Relaxed structures from a DFT study of interstitial H near the interface of GeO2 on Ge(001)

They can include metastable forms and reference structures, such as a clean host or a free molecule. Learned potentials proposed many of the starting structures, and made any amorphous part.

A periodic cell (Ge124H7O63, charge +1), relaxed in r2SCAN:
194
Lattice="11.3532 0 0 0 11.3532 0 0.4811 -0.3806 28.5721" pbc="T T T"
O 4.968 4.86 0.098
H 4.311 9.304 0.055
O 5.753 0.599 0.57
O 3.142 2.824 0.813
O 8.563 8.221 0.773
H 11.125 5.423 1.004
Ge 7.192 1.365 1.304
Ge 2.013 7.44 1.294
Ge 9.748 9.462 1.306
Ge 1.96 1.642 1.44
Ge 4.259 4.032 1.497
Ge 10.162 4.36 1.529
Ge 3.842 9.171 1.485
Ge 7.434 7.106 1.645
Ge 8.575 11.174 2.638
Ge 0.157 2.739 2.742
Ge 2.919 5.625 2.742
Ge 0.171 8.387 2.66
Ge 3.034 11.174 2.713
Ge 5.895 2.788 2.816
Ge 5.713 8.346 2.845
Ge 8.72 5.593 3.021
Ge 10.044 1.25 4.074
Ge 1.498 9.87 4.147
Ge 4.472 1.253 4.151
Ge 1.526 4.183 4.184
Ge 7.161 9.844 4.164
Ge 7.237 4.161 4.306
Ge 4.373 6.898 4.266
Ge 10.195 7.035 4.266
Ge 2.994 2.71 5.524
Ge 8.679 2.673 5.589
Ge 2.933 8.407 5.571
Ge 8.647 8.438 5.564
Ge 5.827 11.243 5.65
Ge 11.434 11.241 5.581
Ge 5.785 5.531 5.7
Ge 0.172 5.562 5.678
Ge 1.541 1.314 6.957
Ge 7.256 1.294 7.05
Ge 10.074 4.114 7.024
Ge 7.247 6.997 7.007
Ge 4.372 9.807 7.006
Ge 10.029 9.832 7.032
Ge 4.367 4.087 7.054
Ge 1.576 6.985 7.063
Ge 0.148 2.704 8.43
Ge 8.634 5.54 8.414
Ge 5.815 8.399 8.42
Ge 11.451 8.385 8.426
Ge 2.941 11.238 8.389
Ge 5.812 2.694 8.452
Ge 2.978 5.543 8.469
Ge 8.643 11.237 8.486
Ge 4.359 1.282 9.834
Ge 10.032 6.952 9.849
Ge 1.528 9.812 9.807
Ge 10.087 1.3 9.878
Ge 1.544 4.114 9.875
Ge 7.23 4.129 9.854
Ge 4.423 6.973 9.851
Ge 7.205 9.807 9.882
Ge 2.961 8.407 11.205
Ge 5.737 -0.14 11.264
Ge 2.974 2.691 11.29
Ge 8.658 2.726 11.281
Ge 5.818 5.54 11.272
Ge 11.45 5.529 11.258
Ge 8.627 8.372 11.289
Ge 11.493 11.196 11.266
Ge 7.188 1.278 12.627
Ge 1.559 6.966 12.588
Ge 1.565 1.227 12.696
Ge 4.4 4.133 12.695
Ge 10.062 4.139 12.743
Ge 7.193 6.962 12.717
Ge 4.288 9.831 12.702
Ge 10.104 9.757 12.693
Ge 8.591 -0.183 14.002
Ge 2.909 5.552 14.041
Ge 11.51 2.635 14.079
Ge 5.823 2.7 14.096
Ge 0.247 8.354 14.089
Ge 5.653 8.351 14.06
Ge 8.653 5.61 14.159
Ge 2.922 -0.139 14.252
Ge 10.015 1.197 15.407
Ge 7.009 9.859 15.37
Ge 1.577 4.08 15.462
Ge 7.282 4.101 15.522
Ge 10.24 6.931 15.525
Ge 4.404 1.337 15.58
Ge 4.168 7.036 15.554
Ge 1.525 9.722 15.734
Ge 5.575 5.411 16.659
O 7.666 8.751 16.679
Ge 8.946 2.858 16.824
Ge 10.896 10.756 16.772
Ge 5.856 -0.068 16.881
Ge 3.281 3.066 16.899
Ge 11.359 5.235 16.858
Ge 9.442 8.685 17.012
O 10.051 4.13 17.319
Ge 2.939 8.366 17.337
H 6.821 7.413 17.419
O 4.497 4.278 17.467
H 6.853 0.721 17.729
O 6.4 6.706 17.99
H 0.6 5.656 18.18
O 11.059 0.214 18.354
O 8.488 2.181 18.396
O 2.578 2.469 18.401
Ge 4.619 9.847 18.389
O 2.251 7.311 18.663
O 3.872 -0.193 19.298
Ge 9.481 8.297 19.413
O 6.847 4.094 19.505
O 5.616 8.934 19.578
O 1.196 9.583 19.583
O 10.869 7.228 19.691
Ge 6.407 7.404 19.734
Ge 8.305 3.132 19.85
Ge 1.139 7.867 19.929
Ge 11.244 10.726 19.872
Ge 2.665 3.035 20.052
O 9.702 4.105 20.203
O 3.903 4.26 20.185
O 8.077 7.546 20.174
O 9.811 9.802 20.302
O 1.175 3.853 20.398
Ge 5.553 4.507 20.635
O 5.628 6.26 20.767
Ge 3.99 0.316 20.958
O 0.427 0.562 20.986
O 2.948 1.702 21.135
O 8.047 2.052 21.189
O 5.633 0.81 21.295
Ge 11.044 3.928 21.314
O 1.483 7.551 21.613
O 3.554 10.275 21.901
Ge 6.565 2.035 22.119
O 5.896 3.664 22.122
O 11.03 5.378 22.24
O 10.774 2.657 22.463
Ge 11.406 1.042 22.621
O 5.738 8.446 22.581
Ge 0.55 6.725 22.876
O 10.219 -0.065 23.206
Ge 4.478 9.544 23.189
O 1.443 0.998 23.673
O 3.472 2.95 23.691
O 7.789 6.512 23.698
O 10.558 7.58 23.659
O 6.936 1.669 23.764
Ge 6.199 7.255 23.82
O 4.769 6.206 24.024
O 1.798 6.26 24.016
H 3.978 3.639 24.138
O 3.299 8.672 24.135
O 5.08 10.901 24.107
O 7.979 10.475 24.525
Ge 6.603 0.19 24.634
Ge 2.16 2.28 24.625
Ge 9.316 6.771 24.636
Ge 3.28 6.993 24.625
Ge 9.597 -0.225 24.842
O 0.942 3.505 24.858
O 10.061 5.269 25.142
O 6.126 8.34 25.199
H 9.61 1.068 25.631
O 10.43 9.807 25.602
Ge 11.266 4.323 25.993
O 2.835 1.571 26.072
O 8.795 7.652 26.07
O 6.468 0.699 26.3
O 3.176 6.795 26.361
O 1.681 10.243 26.416
Ge 7.156 8.047 26.573
O 10.4 3.032 26.818
O 0.491 7.749 26.872
Ge 11.538 9.467 26.88
Ge 2.676 0.155 27.067
O 0.94 5.114 27.181
O 6.418 6.624 27.259
Ge 1.767 6.661 27.431
O 4.22 10.741 27.387
O 6.961 9.486 27.549
Ge 5.952 10.947 27.542
O 8.084 4.328 27.646
Ge 9.34 3.227 28.213
Ge 6.932 5.413 28.425
O 10.849 9.905 28.434
O 1.802 0.597 28.515
O 8.611 1.642 28.519

A periodic cell (Ge124H7O63, net moment 1 μB), relaxed in r2SCAN:
194
Lattice="11.3532 0 0 0 11.3532 0 0.4811 -0.3806 28.5721" pbc="T T T"
H 4.351 9.283 0.048
O 4.993 4.852 0.091
O 5.899 0.406 0.5
O 3.16 2.835 0.805
O 8.58 8.273 0.764
H 11.129 5.43 0.972
Ge 7.224 1.33 1.258
Ge 2.056 7.435 1.288
Ge 9.776 9.492 1.307
Ge 1.958 1.673 1.435
Ge 4.286 4.036 1.494
Ge 10.169 4.371 1.511
Ge 3.865 9.19 1.476
Ge 7.428 7.145 1.569
Ge 0.203 8.395 2.639
Ge 8.624 11.205 2.647
Ge 2.963 5.639 2.749
Ge 3.041 11.193 2.692
Ge 0.179 2.779 2.752
Ge 5.918 2.763 2.777
Ge 5.741 8.374 2.833
Ge 8.709 5.623 2.968
Ge 4.488 1.264 4.141
Ge 10.082 1.282 4.085
Ge 1.524 9.883 4.136
Ge 1.557 4.217 4.193
Ge 10.198 7.052 4.235
Ge 7.195 9.873 4.158
Ge 7.259 4.164 4.265
Ge 4.415 6.924 4.265
Ge 3.03 2.739 5.527
Ge 8.712 2.71 5.582
Ge 2.971 8.435 5.568
Ge 8.683 8.472 5.56
Ge 0.122 11.267 5.581
Ge 5.858 11.269 5.646
Ge 5.83 5.546 5.682
Ge 0.193 5.604 5.67
Ge 1.579 1.343 6.962
Ge 7.292 1.331 7.045
Ge 10.106 4.151 7.022
Ge 7.283 7.026 6.996
Ge 4.408 9.835 7.01
Ge 10.075 9.863 7.037
Ge 4.41 4.124 7.055
Ge 1.608 7.025 7.062
Ge 2.988 -0.076 8.396
Ge 0.19 2.748 8.432
Ge 8.685 5.597 8.412
Ge 0.156 8.435 8.448
Ge 5.85 8.422 8.424
Ge 8.687 -0.077 8.484
Ge 5.863 2.739 8.457
Ge 3.018 5.586 8.471
Ge 4.403 1.328 9.835
Ge 1.597 9.858 9.843
Ge 10.136 1.341 9.884
Ge 1.591 4.158 9.882
Ge 7.28 4.197 9.851
Ge 4.455 7.011 9.881
Ge 10.094 6.995 9.862
Ge 7.249 9.84 9.872
Ge 0.207 -0.096 11.29
Ge 5.788 -0.092 11.251
Ge 3.025 2.742 11.299
Ge 8.726 2.812 11.265
Ge 5.857 5.575 11.299
Ge 11.525 5.589 11.286
Ge 8.675 8.415 11.283
Ge 3.029 8.463 11.275
Ge 7.213 1.395 12.561
Ge 1.637 1.296 12.737
Ge 4.434 4.167 12.738
Ge 1.619 7.02 12.669
Ge 7.244 7.01 12.718
Ge 10.14 9.819 12.68
Ge 10.138 4.19 12.762
Ge 4.389 9.902 12.76
Ge 8.639 -0.024 13.883
Ge 0.261 2.729 14.136
Ge 5.855 2.726 14.13
Ge 3.004 5.611 14.129
Ge 0.244 8.404 14.137
Ge 5.795 8.445 14.117
Ge 8.686 5.638 14.151
Ge 2.999 -0.07 14.307
Ge 7.329 9.889 15.334
Ge 10.085 1.244 15.36
Ge 7.238 4.204 15.508
Ge 1.691 4.153 15.589
Ge 10.188 6.984 15.569
Ge 4.271 7.142 15.595
Ge 4.535 1.316 15.698
Ge 1.562 9.794 15.748
H 5.364 6.359 16.373
Ge 9.15 8.933 16.62
Ge 8.919 2.916 16.676
Ge 10.884 10.779 16.746
Ge 6.009 -0.225 16.92
Ge 11.34 5.281 16.923
Ge 3.445 3.12 17.047
O 10.084 4.085 17.278
Ge 2.927 8.402 17.34
O 4.625 4.286 17.651
H 6.893 0.58 17.87
Ge 6.117 5.272 17.913
O 8.302 2.287 18.238
O 8.303 8.662 18.18
O 10.871 0.254 18.338
H 0.47 5.616 18.315
Ge 4.649 9.788 18.447
O 2.603 2.61 18.53
O 1.974 7.415 18.554
O 3.832 -0.164 19.2
O 5.499 6.437 19.217
O 10.544 7.498 19.473
O 6.776 4.089 19.684
Ge 9.08 8.463 19.73
O 1.041 9.703 19.684
Ge 8.291 3.068 19.777
Ge 0.865 7.971 19.81
O 5.515 9.099 19.839
Ge 11.072 10.834 19.882
O 9.732 3.964 20.126
Ge 2.713 3.08 20.203
O 9.619 9.992 20.409
O 3.912 4.336 20.514
Ge 6.114 7.557 20.466
O 1.21 3.831 20.641
O 7.867 7.688 20.699
Ge 3.984 0.25 20.878
O 11.6 0.716 20.965
O 8.071 1.89 21.033
Ge 5.571 4.478 20.979
O 3.012 1.662 21.174
O 5.665 0.591 21.253
Ge 10.979 3.869 21.359
O 1.235 7.507 21.458
O 6.005 6.048 21.664
O 3.494 10.237 21.847
Ge 6.651 1.779 22.047
O 10.819 5.382 22.163
O 5.944 3.361 22.256
O 5.618 8.259 22.317
Ge 11.284 1.055 22.649
O 10.639 2.675 22.578
Ge 0.384 6.711 22.783
Ge 4.446 9.428 23.061
O 10.15 -0.113 23.223
Ge 6.086 6.817 23.469
O 7.159 1.34 23.636
O 10.397 7.558 23.569
O 1.351 0.984 23.663
O 3.444 2.905 23.661
O 7.742 6.192 23.672
O 4.552 5.971 23.894
O 1.638 6.259 23.922
O 3.257 8.55 23.969
O 5.138 10.691 24.035
H 3.883 3.667 24.062
Ge 3.17 6.891 24.52
Ge 6.654 -0.026 24.586
Ge 2.125 2.253 24.588
Ge 9.22 6.665 24.556
O 8.002 10.22 24.607
O 0.965 3.523 24.84
O 6.018 8.031 24.808
Ge 9.594 10.967 24.868
O 10.096 5.262 25.125
O 10.542 9.684 25.544
H 9.547 0.876 25.706
O 8.662 7.596 25.939
O 2.802 1.525 26.022
Ge 11.274 4.308 25.982
O 6.421 0.613 26.197
O 3.106 6.773 26.263
Ge 6.964 7.905 26.265
O 1.721 10.174 26.49
O 10.405 3.012 26.793
Ge 11.555 9.419 26.914
O 0.464 7.703 27.004
Ge 2.631 0.172 27.091
O 6.307 6.506 27.082
O 0.954 5.071 27.183
O 6.704 9.326 27.248
Ge 1.784 6.615 27.437
O 4.178 10.831 27.503
Ge 5.92 10.884 27.469
O 8.109 4.347 27.62
Ge 9.35 3.23 28.191
Ge 6.92 5.44 28.334
O 10.81 9.95 28.41
O 1.742 0.681 28.506
O 8.598 1.651 28.466

A periodic cell (Ge124H7O63, net moment 1 μB), relaxed in r2SCAN:
194
Lattice="11.3532 0 0 0 11.3532 0 0.4811 -0.3806 28.5721" pbc="T T T"
O 4.982 4.834 0.094
H 4.285 9.367 0.051
O 5.819 0.481 0.428
O 3.129 2.825 0.81
O 8.564 8.258 0.761
H 11.104 5.434 0.994
Ge 7.166 1.339 1.232
Ge 2.013 7.459 1.291
Ge 9.748 9.485 1.327
Ge 1.948 1.647 1.449
Ge 4.249 4.033 1.497
Ge 10.137 4.372 1.518
Ge 3.83 9.206 1.484
Ge 7.408 7.139 1.584
Ge 8.555 11.195 2.635
Ge 0.133 2.751 2.736
Ge 2.909 5.635 2.739
Ge 0.158 8.388 2.668
Ge 3.006 11.183 2.737
Ge 5.871 2.753 2.788
Ge 5.7 8.36 2.833
Ge 8.672 5.608 2.987
Ge 10.023 1.265 4.079
Ge 4.449 1.253 4.168
Ge 1.504 4.195 4.183
Ge 1.476 9.87 4.165
Ge 7.144 9.858 4.164
Ge 7.209 4.153 4.281
Ge 4.361 6.911 4.263
Ge 10.155 7.034 4.259
Ge 2.968 2.721 5.536
Ge 8.655 2.685 5.592
Ge 2.918 8.41 5.586
Ge 8.625 8.451 5.573
Ge 11.408 11.25 5.592
Ge 5.766 5.53 5.697
Ge 0.14 5.569 5.681
Ge 5.807 11.243 5.665
Ge 1.513 1.323 6.978
Ge 10.041 4.127 7.037
Ge 7.216 7.013 7.018
Ge 4.35 9.81 7.028
Ge 7.234 1.305 7.061
Ge 4.339 4.099 7.065
Ge 1.55 6.991 7.072
Ge 10.011 9.84 7.052
Ge 2.921 -0.108 8.411
Ge 8.609 5.565 8.429
Ge 8.616 -0.112 8.505
Ge 5.784 2.703 8.465
Ge 11.468 2.719 8.453
Ge 2.945 5.548 8.493
Ge 5.78 8.404 8.462
Ge 11.44 8.395 8.453
Ge 1.528 9.813 9.847
Ge 4.337 1.287 9.858
Ge 10.049 1.314 9.901
Ge 1.507 4.125 9.911
Ge 7.18 4.169 9.861
Ge 4.385 6.966 9.9
Ge 10.019 6.965 9.875
Ge 7.179 9.824 9.921
Ge 5.717 -0.111 11.32
Ge 11.474 -0.147 11.279
Ge 2.953 2.7 11.312
Ge 8.608 2.777 11.273
Ge 5.769 5.534 11.341
Ge 11.43 5.553 11.316
Ge 2.953 8.406 11.288
Ge 8.588 8.358 11.313
Ge 1.556 1.228 12.711
Ge 7.111 1.417 12.657
Ge 1.538 6.976 12.695
Ge 10.053 9.784 12.679
Ge 4.317 4.134 12.78
Ge 9.985 4.17 12.761
Ge 7.168 6.955 12.773
Ge 4.333 9.8 12.784
Ge 8.552 -0.07 13.902
Ge 11.464 2.668 14.033
Ge 11.499 8.363 14.138
Ge 2.924 5.59 14.196
Ge 5.69 8.308 14.218
Ge 2.912 -0.177 14.259
Ge 5.751 2.775 14.253
Ge 8.541 5.551 14.256
Ge 10.015 1.214 15.338
Ge 7.248 9.835 15.348
Ge 1.458 4.07 15.488
Ge 4.394 1.207 15.647
Ge 10.078 6.983 15.585
Ge 1.53 9.688 15.727
Ge 6.972 4.336 15.799
Ge 4.443 6.755 15.787
Ge 8.778 2.86 16.658
Ge 9.113 8.982 16.657
Ge 10.902 10.788 16.753
Ge 3.103 2.909 16.889
Ge 11.201 5.24 16.898
Ge 5.916 11.099 16.905
O 4.318 4.213 17.138
O 9.819 4.167 17.28
Ge 2.937 8.207 17.292
H 6.75 0.612 17.85
H 4.321 4.477 18.079
Ge 7.533 5.758 18.174
O 11.035 0.284 18.334
O 8.472 2.082 18.265
H 0.392 5.531 18.281
O 8.316 8.798 18.273
Ge 4.554 9.729 18.401
O 2.455 2.6 18.528
O 1.992 7.278 18.571
O 3.854 -0.179 19.202
O 6.038 6.271 19.263
O 10.553 7.529 19.482
O 7.432 4.302 19.562
O 1.165 9.636 19.576
Ge 8.695 2.966 19.731
Ge 0.902 7.925 19.792
Ge 9.171 8.595 19.782
O 5.39 8.961 19.8
O 4.273 4.31 19.857
Ge 11.296 10.853 19.863
O 10.279 3.636 19.969
Ge 2.946 3.14 20.109
O 9.813 10.086 20.44
Ge 5.862 4.731 20.532
Ge 6.223 7.654 20.575
Ge 4.166 0.293 20.841
O 7.956 7.885 20.812
O 1.637 4.004 20.87
O 0.614 0.651 20.966
O 5.876 0.591 21.149
O 3.358 1.808 21.146
O 8.282 1.991 21.104
Ge 11.321 3.829 21.367
O 1.234 7.54 21.467
O 5.963 6.156 21.645
O 6.001 3.505 21.785
Ge 6.719 1.93 21.901
O 3.614 10.342 21.858
O 10.897 5.343 22.083
O 5.701 8.359 22.375
Ge 11.627 1.016 22.646
O 10.951 2.625 22.563
Ge 0.384 6.706 22.768
Ge 4.508 9.521 23.105
O 10.518 -0.172 23.229
Ge 6.084 6.861 23.5
O 10.366 7.526 23.527
O 6.97 1.647 23.593
O 1.694 1.047 23.652
O 7.72 6.186 23.658
O 3.624 3.075 23.787
O 4.539 6.038 23.901
O 1.64 6.321 23.928
O 3.29 8.629 23.963
H 3.921 3.946 24.087
O 5.191 10.775 24.085
O 8.071 10.49 24.334
Ge 6.692 0.189 24.506
Ge 9.208 6.639 24.543
Ge 3.164 6.974 24.526
Ge 2.29 2.368 24.644
Ge 9.679 -0.258 24.774
O 6.04 8.061 24.844
O 1.022 3.543 24.869
O 10.111 5.231 25.055
H 9.659 1.072 25.503
O 10.329 9.77 25.685
O 8.664 7.556 25.935
Ge 11.287 4.323 25.976
O 2.869 1.651 26.125
O 6.529 0.687 26.174
O 3.101 6.83 26.265
Ge 6.982 7.916 26.301
O 1.599 10.356 26.344
O 10.41 3.038 26.797
O 0.489 7.8 26.902
Ge 11.521 9.51 26.907
Ge 2.664 0.193 27.044
O 6.29 6.549 27.136
O 0.909 5.151 27.179
O 6.798 9.387 27.221
O 4.207 10.748 27.265
Ge 1.756 6.689 27.423
Ge 5.945 10.918 27.38
O 8.093 4.365 27.598
Ge 9.333 3.25 28.185
Ge 6.903 5.434 28.353
O 1.821 0.565 28.524
O 8.585 1.669 28.472
O 10.879 9.951 28.477

A periodic cell (Ge124H7O63, charge -1), relaxed in r2SCAN:
194
Lattice="11.3532 0 0 0 11.3532 0 0.4811 -0.3806 28.5721" pbc="T T T"
O 1.316 0.887 0.018
O 5.006 4.811 0.098
H 4.363 9.312 0.053
O 5.843 0.483 0.513
O 3.155 2.794 0.814
O 8.582 8.222 0.778
H 11.162 5.413 0.987
Ge 2.049 7.42 1.241
Ge 7.222 1.337 1.261
Ge 9.769 9.459 1.304
Ge 1.982 1.617 1.474
Ge 4.278 4.003 1.497
Ge 10.191 4.347 1.495
Ge 3.872 9.166 1.475
Ge 7.443 7.099 1.616
Ge 0.209 8.373 2.63
Ge 8.608 11.178 2.638
Ge 0.179 2.741 2.747
Ge 2.946 5.62 2.728
Ge 3.068 11.157 2.733
Ge 5.919 2.751 2.796
Ge 5.739 8.34 2.843
Ge 8.738 5.58 2.988
Ge 10.071 1.252 4.082
Ge 1.524 9.851 4.146
Ge 4.504 1.239 4.165
Ge 1.552 4.188 4.186
Ge 10.216 7.027 4.241
Ge 7.191 9.844 4.164
Ge 7.262 4.144 4.285
Ge 4.399 6.892 4.264
Ge 3.023 2.711 5.53
Ge 8.705 2.676 5.594
Ge 2.962 8.4 5.58
Ge 8.682 8.437 5.562
Ge 0.113 11.238 5.582
Ge 5.818 5.522 5.695
Ge 0.195 5.571 5.678
Ge 5.862 11.237 5.666
Ge 1.568 1.316 6.968
Ge 10.094 4.126 7.031
Ge 7.273 7.003 7.009
Ge 4.398 9.806 7.02
Ge 10.069 9.832 7.04
Ge 7.288 1.298 7.064
Ge 4.398 4.088 7.062
Ge 1.603 6.989 7.074
Ge 2.974 -0.107 8.407
Ge 0.172 2.719 8.439
Ge 8.663 5.561 8.43
Ge 5.842 8.401 8.441
Ge 5.846 2.702 8.47
Ge 3.009 5.548 8.483
Ge 0.142 8.398 8.451
Ge 8.678 11.236 8.495
Ge 1.581 9.82 9.846
Ge 4.392 1.29 9.857
Ge 10.112 1.312 9.887
Ge 1.565 4.132 9.892
Ge 7.25 4.159 9.873
Ge 4.452 6.971 9.883
Ge 10.066 6.976 9.872
Ge 7.236 9.819 9.9
Ge 5.775 -0.126 11.295
Ge 11.529 -0.134 11.278
Ge 3.005 2.715 11.301
Ge 8.68 2.755 11.282
Ge 5.843 5.554 11.329
Ge 11.484 5.559 11.29
Ge 3.024 8.415 11.265
Ge 8.648 8.384 11.315
Ge 7.185 1.356 12.643
Ge 1.617 1.246 12.704
Ge 10.074 4.163 12.748
Ge 1.588 6.996 12.65
Ge 10.107 9.808 12.696
Ge 4.396 4.151 12.751
Ge 7.239 6.969 12.775
Ge 4.396 9.81 12.773
Ge 8.633 -0.059 13.976
Ge 11.544 2.677 14.05
Ge 2.951 5.6 14.131
Ge 0.256 8.427 14.102
Ge 2.963 -0.161 14.238
Ge 5.81 2.732 14.171
Ge 8.674 5.593 14.216
Ge 5.795 8.382 14.206
Ge 10.108 1.244 15.401
Ge 1.562 4.098 15.489
Ge 10.232 7.021 15.523
Ge 7.308 9.868 15.451
Ge 4.435 1.25 15.608
Ge 7.184 4.189 15.618
Ge 4.261 7.047 15.659
Ge 1.469 9.851 15.728
Ge 8.906 2.879 16.739
Ge 8.834 8.547 16.815
Ge 10.751 10.708 16.793
Ge 5.931 -0.169 16.91
Ge 3.245 2.986 16.89
Ge 11.305 5.277 16.878
Ge 5.583 5.509 16.999
O 7.518 7.108 17.095
O 9.875 4.279 17.229
Ge 2.875 8.431 17.239
O 4.519 4.105 17.354
H 8.016 6.402 17.532
H 6.778 0.704 17.836
H 0.528 5.552 18.248
O 11.148 0.332 18.279
O 8.511 2.124 18.31
Ge 4.576 9.793 18.373
O 2.493 2.559 18.453
O 2.074 7.386 18.508
O 5.634 6.091 18.717
Ge 9.247 8.529 19.22
O 3.893 -0.178 19.265
O 10.668 7.45 19.381
O 7.06 4.095 19.586
O 5.46 8.841 19.605
O 1.161 9.677 19.64
Ge 8.439 3.02 19.8
Ge 6.283 7.32 19.817
Ge 0.954 7.949 19.755
Ge 11.213 10.846 19.794
O 9.968 3.82 20.04
Ge 2.796 3.111 20.074
O 7.977 7.647 20.082
O 9.707 9.988 20.135
O 4.035 4.336 20.18
Ge 5.705 4.571 20.624
O 1.397 3.915 20.731
Ge 4.061 0.309 20.922
O 0.388 0.654 20.965
O 3.146 1.778 21.157
O 8.155 1.96 21.156
O 5.948 6.235 21.224
O 5.74 0.648 21.298
Ge 11.12 3.856 21.344
O 1.29 7.497 21.416
O 3.522 10.348 21.921
Ge 6.645 1.947 22.043
O 5.882 3.516 22.037
O 10.86 5.365 22.145
O 5.695 8.5 22.459
Ge 11.388 1.024 22.629
O 10.78 2.656 22.558
Ge 0.424 6.713 22.731
O 10.219 -0.12 23.188
Ge 4.453 9.546 23.162
H 3.661 3.389 23.272
O 7.733 6.396 23.537
Ge 6.111 7.114 23.501
O 10.453 7.567 23.549
O 1.426 0.968 23.687
O 7.022 1.582 23.696
O 4.628 6.144 23.758
O 1.692 6.275 23.865
O 3.683 2.815 24.045
O 3.238 8.648 24.038
O 5.069 10.834 24.176
Ge 9.227 6.703 24.494
Ge 3.209 6.949 24.463
O 7.962 10.392 24.519
Ge 6.611 0.153 24.597
Ge 2.159 2.243 24.649
Ge 9.581 -0.305 24.815
O 0.988 3.534 24.787
O 10.043 5.245 25.048
O 6.012 8.113 24.987
H 9.592 0.982 25.615
O 10.44 9.739 25.57
Ge 11.257 4.316 25.902
O 8.69 7.576 25.927
O 2.66 1.564 26.17
O 3.119 6.743 26.208
O 6.489 0.688 26.262
Ge 7.028 7.942 26.373
O 1.687 10.169 26.458
O 10.399 3.022 26.742
O 0.455 7.706 26.91
Ge 11.517 9.421 26.877
Ge 2.638 0.115 27.108
O 0.905 5.09 27.127
O 6.352 6.569 27.214
O 6.847 9.392 27.342
Ge 1.775 6.618 27.353
O 4.213 10.767 27.393
Ge 5.955 10.909 27.471
O 8.118 4.341 27.621
Ge 9.372 3.225 28.164
Ge 6.937 5.406 28.386
O 10.802 9.904 28.405
O 8.63 1.646 28.483
